[r2SCAN on HSE06 geometries] monoclinic hafnium(IV) oxide, chromium-on-hafnium substitution, charge -2, spin 2, about C1 symmetry, nucleus: O with 3 Hf at 2.05 to 2.13 Å, 3.31 Å from the atom with the most spin (remark: in a test radical the isotropic part was over 25% off the all-electron value): ¹⁷O A_iso = -1.71 MHz, axial component of the ¹⁷O hyperfine tensor, (A∥ − A_iso)/2 = -0.60 MHz
[HSE06 (partly with r2SCAN force constants) + T-matrix and Boltzmann transport] rhombohedral IGZO (ZnInGaO4) [R3m], germanium-on-indium substitution, orientationally averaged, ordered configuration, 1×10²⁰ cm⁻³ defects in the +1 charge state, without scattering by free carriers (remark: the same calculation in r2SCAN missed its lab check on dopants that give free carriers; the real, disordered material conducts heat much less well): lattice thermal conductivity κ_L at 300 K in the mass-only approximation for defect scattering = 24.8 W/m·K
[transition-state theory on HSE06-D3(BJ)//r2SCAN+rVV10] OH-terminated amorphous SiO2 (4.1 OH nm⁻²), reaction O-H* + HfCpCl3 → O-Hf(C5H5)Cl2* + HCl (HfCpCl3 = trichloro(cyclopentadienyl)hafnium) at a full inhibitor layer of (dimethylamino)trimethylsilane (bound by SiMe3(NMe2) + H* → SiC3H9* + C2H7N; 2.8 per nm²), less one molecule per cell,, at a gas pressure of 10 Pa, in a 1.45 nm² simulation cell (remark: not checked against measurements; one patch of a glass that a learned potential made; the slab has a lower form; with estimated vibrations): base-10 logarithm of the per-site net rate in s⁻¹ at 150 °C, assuming no competing reactions = -1.1, base-10 logarithm of the per-site net rate in s⁻¹ at 250 °C, assuming no competing reactions = -1.2, base-10 logarithm of the per-site net rate in s⁻¹ at 350 °C, assuming no competing reactions = -1.3
[LAK + Boltzmann transport with a constant mean free path] orthorhombic scandium monogermanide (ScGe) [Cmcm], crystal structure from r2SCAN, cell edges c, a, b in order of increasing length (remark: the same calculation in r2SCAN missed its lab check; so anisotropic that a polycrystal's value can lie far from the mean): ordinary Hall effect (OHE) coefficient in a weak a-axis magnetic field at 295 K (negative for electrons) = -0.623 ×10⁻¹⁰ m³/C, weak-field ordinary Hall coefficient at 295 K with the magnetic field along the b axis = 1.77 ×10⁻¹⁰ m³/C, weak-field ordinary Hall constant at 295 K for a c-axis field (positive if hole-like) = 7.23 ×10⁻¹⁰ m³/C, orientation-averaged normal Hall coefficient at 295 K (low field, negative for n-type conduction) = 2.79 ×10⁻¹⁰ m³/C
[r2SCAN+rVV10] phosphosilicate glass (PSG) with P:Si = 1:8 (Si32P4O74 model), one NO molecule (remark: not checked against measurements; the glass is a bond-switching model; the search can miss sites where the gas takes an electron or reacts): solution energy at the most stable site (relative to the free gas, negative if bound, median of 5 cells) = -0.35 eV, ZPE-corrected solution energy at the most stable site (relative to the free gas, negative if bound, median of 5 cells) = -0.32 eV
[r2SCAN-D4//ωB97X-D3(BJ)] SnH(CH3)3···AlH2(CH3) product complex formed by gas-phase ligand exchange between Sn(CH3)4 and AlH3, 2S+1 = 1 (remark: not checked against measurements): relative enthalpy at 298 K (vs. separated reactants) = -67.5 kJ/mol
[r2SCAN-D4//ωB97X-D3(BJ)] the gas-phase dissociative electron attachment e⁻ + Rh(CO)(N2) → Rh(N2)⁻ + CO (remark: not checked against measurements): 0 K thermochemical threshold energy = 1.17 eV
[RPBE//rev-vdW-DF2] AlHF2 on Ru(0001) (remark: the same calculation in rev-vdW-DF2 missed its lab check on binding energies): harmonic Gibbs free energy of adsorption at 10 Pa and 200 °C = -0.52 eV, harmonic Gibbs free energy of adsorption at 10 Pa and 300 °C = -0.27 eV, harmonic Gibbs free energy of adsorption at 10 Pa and 400 °C = -0.03 eV